Calculated properties

DFT-LDA run on CoPS (Pmn2₁), (110) slab, 13.3 Å film (remark: doubtful: it includes the strain energy of another functional's geometry) finished: E_surf = 1.3 J/m2